Calculated properties

Compound & System & Functional & Remark & Result \\
\hline
amorphous indium gallium zinc oxide with an atomic ratio of In:Ga:Zn = 2:1:2 & In atom (bonded to 6 O; 3.74 Å from the defect) at interstitial H (charge -1; as a hydroxyl; nearest metals Ga at 2.4 Å, Zn at 2.4 Å, Zn at 2.6 Å, Zn at 2.7 Å and Zn at 2.9 Å) & DFT-r2SCAN & such values missed their lab check, which had only other elements; a learned potential made the glass; metals trap two of the electrons, and in HSE06 such forms are almost never as stable as charge +1; includes a lasting rearrangement of the glass & QCC C_Q for In-115 239 MHz; η (EFG) 0.59 \\
amorphous form of InGaZnO$_{4}$ & O atom (bonded to 2 In, 1 Ga and 1 Zn at 1.85 to 2.32 Å), non-defective cell, melt-quench realization 8 & DFT-r2SCAN & such values missed their lab check; a learned potential made the glass & C_Q (e²qQ/h) of ¹⁷O 2.75 MHz; η (EFG) 0.87 \\
amorphous indium gallium zinc oxide with an atomic ratio of In:Ga:Zn = 2:1:3 & In atom (neighbours O at 2.10, 2.15, 2.16, 2.24, 2.25 and 2.61 Å; nearest metal Zn at 3.07 Å; 4.89 Å from the defect) at an O vacancy (charge +1; the missing O was bonded to 1 In and 2 Zn; nearest metals In at 1.4 Å, Zn at 2.5 Å, Zn at 2.8 Å, In at 3.0 Å and Zn at 3.2 Å) & LAK on r2SCAN geometries & a learned potential made the glass; this form is never the stable one in HSE06 & s-channel spin population in the atom's projector augmented-wave sphere 0.002 electrons; spin-up minus spin-down p occupancy of the atom's PAW sphere 0.001 electrons; spin-up minus spin-down d occupation in the atom's PAW sphere 0.000 electrons \\
hydroxylated monoclinic HfO2(-111), with 2.3 terminal OH and 2.3 bridging OH per nm² & surface O atom (bonded to 3 Hf; 1.2 Å below the surface's top heavy atom; one of 3 alike) & r2SCAN on r2SCAN+rVV10 geometries & - & Bader charge on O in the ground state -1.32 e; Bader charge of O with the core hole (hole charge included) -0.79 e \\
surface step CH$_{3}$CHCH(ads) → CH$_{3}$CCH(ads) + H(ads) on CsCl-structured RuSi(110) with mixed Ru/Si termination & - & harmonic transition-state theory on RPBE//rev-vdW-DF2 & - & base-10 logarithm of the forward reaction rate constant in s⁻¹ at 200 °C 5.2; base-10 logarithm of the forward reaction rate constant in s⁻¹ at 300 °C 6.6; base-10 logarithm of the forward reaction rate constant in s⁻¹ at 400 °C 7.6; log10 k$_{b}$ (s⁻¹ per site, unit coverages) at 300 °C 9.5 \\
Pt(111) slab with a NH$_{3}$ adsorbate layer & periodic surface cell of 1.29 square nanometres & optB88-vdW//rev-vdW-DF2 & - & average binding energy per adsorbate at 0.8 per nm², with negative meaning bound -1.17 eV; average binding energy per adsorbate at 3.1 per nm², with negative meaning bound -0.91 eV; average binding energy per adsorbate at 4.7 per nm², with negative meaning bound -0.71 eV \\
compacted amorphous SiO$_{2}$ & one CO2 molecule, energetically preferred site in one glass model, centered 2.66 Å from the nearest atom of the unperturbed network, closest approach C–O at 2.73 Å & r2SCAN on r2SCAN+rVV10 geometries & not checked against measurements; the glass is a bond-switching model & energy of solution from the gas phase (negative if energetically favourable) 0.07 eV \\
isolated Rb⁰–Hf⁰ atom pair & lowest-lying state found, measured from the free-atom dissociation limit & scalar-relativistic CCSD(T) & not checked against measurements & interatomic potential energy U(r) at r = 0.45 Å 4376.1 eV; interatomic potential energy U(r) at r = 0.5 Å 3140.7 eV; interatomic potential energy U(r) at r = 0.6 Å 1642.0 eV; interatomic potential energy U(r) at r = 0.7 Å 922.8 eV; interatomic potential energy U(r) at r = 0.8 Å 554.9 eV; interatomic potential energy U(r) at r = 0.9 Å 347.1 eV \\
wurtzite-structure Ga$_{0.75}$Sc$_{0.25}$N with 6.25% anion-site occupancy by oxygen and 2.08% charge-compensating metal-site vacancies & 0 GPa, one Ga$_{35}$Sc$_{12}$N$_{45}$O$_{3}$ quasirandom supercell, spatially uniform +P to −P switching through P6_3/mmc & HSE06 on r2SCAN+rVV10 geometries & not checked against measurements & activation barrier for ferroelectric switching 253.7 meV per formula unit \\
formation of the Cl⁺ fragment ion from gaseous BCl$_{2}$(OSiH$_{3}$)⁺ by neutral loss of BCl(OSiH$_{3}$) & - & ωB97M-V//ωB97X-D3(BJ) & not checked against measurements & reaction energy for dissociation at 0 K 7.52 eV \\
transition state for diffusion of H into the Al-terminated γ-TiAl(110) surface & indices of the four-atom cell, 1.5 H atoms/nm², between its most stable site on the surface and that up to 2.15 Å deep & rev-vdW-DF2 & - & Δz of H from the topmost clean-surface atoms (positive outward) -1.98 Å; d$_{min}$(H–Al) 1.72 Å; d$_{min}$(H–Ti) 1.76 Å; Bader net atomic charge Q(H) -0.90 e \\
clean TiN(100) surface & reaction AlMe3 → C3H8Al* + H* (by C-H scission, on the surface's metal atoms; AlMe3 = trimethylaluminium), 1.16 nm² periodic slab model & rev-vdW-DF2//r2SCAN+rVV10 & r2SCAN+rVV10 missed its lab check on barriers & barrier height measured from the adsorbed state 1.90 eV; apparent barrier (transition state vs. separated reactants) 0.10 eV \\
CH$_{3}$CHO adspecies on the Si-terminated (011) surface of IrSi (cell axes b < a < c) & - & r2SCAN+rVV10//rev-vdW-DF2 & the same calculation in rev-vdW-DF2 missed its lab check & E$_{ads}$ (negative if bound) -1.98 eV; formation energy taking CH$_{4}$(g), H$_{2}$O(g) and H$_{2}$(g) as reference states 0.89 eV \\
(3-aminopropyl)triethoxysilane adsorbed on Si(100)-(2×1), with one H on each dimer atom & molecular adsorption, coverage 0.42 nm⁻² & HSE06-D3//r2SCAN+rVV10 & not checked against measurements & adsorption energy E$_{ads}$ (negative = exothermic) -0.71 eV \\
HF-mediated Si–N bond breaking with H$_{3}$O⁺ participation in the Si(OH)$_{2}$F-NHSiH$_{3}$ cluster model of SiN_x in aqueous media & associative mechanism, 3 additional explicit waters, preformed etchant complex at 1 mol/L & ωB97M-V/SMD//B3LYP-D4 & this method missed its lab check & electronic energy ΔE of the prereaction complex referenced to the free reactants -40.2 kJ/mol; electronic energy change from the isolated reactants to the first TS (silicon–fluorine bond formation and hydrogen transfer) -31.0 kJ/mol; electronic energy of the adduct intermediate relative to the separated reactants -108.8 kJ/mol; electronic energy change from the isolated reactants to transition state 2 (Si-N bond dissociation) -79.9 kJ/mol; E$_{elec}$(PC) rel. to isolated reactants -130.7 kJ/mol \\
a-Si$_{3}$N$_{4}$ with an areal density of 4.3 per nm² for NH$_{2}$ and 4.3 per nm² for NH & reaction N-H* + HfCp(NMe2)3 → N-Hf(C5H5)(NMe2)2* + HNMe2 (HfCp(NMe2)3 = (cyclopentadienyl)tris(dimethylamido)hafnium) at a full inhibitor layer of benzotriazole (bound by benzotriazole + NH2* → C6H4N3* + NH3; 3.4 per nm²), 1.16 nm² periodic slab model & r2SCAN+rVV10 & not checked against measurements; from a constrained structure, not a true saddle; its edge-sharing tetrahedra may be unusually reactive; one patch of a glass that a learned potential made; the slab has a lower form & apparent barrier (transition state vs. separated reactants) 4.76 eV; barrier height measured from the adsorbed state 5.51 eV; transition-state energy difference between the inhibited and uninhibited surfaces (inhibited − uninhibited, each at its best site) 5.24 eV \\
aqueous cleavage of the Si-N bond of Si(OH)3-NH2 (a cluster model of silicon nitride) by NH2OH (by its O) & plus 3 explicit H2O, etchant conc. 1 M, proceeding associatively & DLPNO-CCSD(T)/CBS//B3LYP-D4 plus ωB97M-V/SMD solvation & this method missed its lab check; ωB97M-V's Si-N barriers are far below those from measured etch rates & activation free energy at 25 °C (largest rise from the reactants or any earlier minimum) 55.6 kJ/mol; log10 of the per-bond transition state theory rate in s⁻¹ at 25 °C in 1 M etchant 3.1 \\
bond scission of adsorbed CH$_{2}$NC that gives CHNC* and H* on ruthenium (0001) & - & harmonic transition-state theory on rev-vdW-DF2 & this method missed its lab check on barriers & base-10 logarithm of the forward reaction rate constant in s⁻¹ at 200 °C 9.6; base-10 logarithm of the forward reaction rate constant in s⁻¹ at 300 °C 10.1; base-10 logarithm of the forward reaction rate constant in s⁻¹ at 400 °C 10.5; log10 k$_{b}$ (s⁻¹ per site, unit coverages) at 300 °C 8.2 \\
F-terminated Si$_{0.5}$Ge$_{0.5}$(100)-(2×1) surface with one F per dimer atom & etch step F2(g) → F (on a further Ge and a further Ge) + F (on its neighbour Si), with the surface's Ge-Ge parted (the first reaction of F2 near the Ge-Si back bond of (*Si)2GeF2; once the site has reacted with 1 F2), site with one Ge atom initially bonded to two F (1.72, 1.77 Å) and two Si (2.39, 2.40 Å), 1.22 nm² surface cell & HSE06-D3(BJ)//r2SCAN+rVV10 & not checked against measurements; one random arrangement of the alloy & adsorption energy before reaction (negative if bound) -0.04 eV; reaction energy from the separated reactants to the product -5.03 eV \\
polar orthorhombic (Pca21) ZrO$_{2}$ with Sc on 6.25% of the cation sites and compensating vacancies on 1.56% of the O sites & (111)-oriented film at -1% epitaxial strain, biaxial, one Zr$_{30}$Sc$_{2}$O$_{63}$ special quasirandom structure, uniform switching in which polar layers become spacers and vice versa & r2SCAN+rVV10 & - & average anion displacement relative to the cations 0.563 Å; path-averaged Z* per anion -1.97 e \\
hydroxylated monoclinic ZrO2(-111), with 4.5 bridging OH per nm² & tricarbonyl(trimethylenemethane)ruthenium adsorbed on a full inhibitor layer of trimethoxy(propyl)silane (bound by Si(nPr)(OMe)3 + H* → SiC5H13O2* + CH4O; 2.3 per nm²), less one molecule per cell,, 1.33 nm² cell & transition-state theory on r2SCAN+rVV10 & not checked against measurements; with estimated vibrations & activation energy for molecular desorption from the Arrhenius equation at 250 °C 1.06 eV; log10 A (s⁻¹), molecular desorption, 250 °C 16.8; log10(k$_{des}$/s⁻¹) for molecular desorption at 150 °C 4.2; log10(k$_{des}$/s⁻¹) for molecular desorption at 250 °C 6.6; log10(k$_{des}$/s⁻¹) for molecular desorption at 350 °C 8.2 \\
C$_{2}$H⁻ formation by electron attachment to gas-phase C$_{2}$HF with loss of a neutral fluorine atom & parent molecule: fluoroacetylene & CCSD(T)//ωB97X-D3(BJ) & not checked against measurements & thermodynamic threshold energy at 0 K 2.54 eV \\
the gas-phase dissociation TiCl3(SMe) → TiCl3 + SMe & - & ωB97M-V//ωB97X-D3(BJ) & not checked against measurements; unsure, as CCSD(T) disagrees & bond dissociation energy (BDE) at 0 K 2.42 eV \\
amorphous In-Ga-Zn oxide (In:Ga:Zn = 4:2:3) & O atom (bonded to 4 In; 3.06 Å from the defect) at an O vacancy holding two H (charge +2; as one H on metal and a hydroxyl; the missing O was bonded to 3 In; nearest metals In at 2.1 Å, In at 2.5 Å, Zn at 2.8 Å, In at 2.9 Å and Zn at 3.4 Å) & DFT-r2SCAN & such values missed their lab check; a learned potential made the glass & C_Q (e²qQ/h) of ¹⁷O 2.12 MHz; η (EFG) 0.41 \\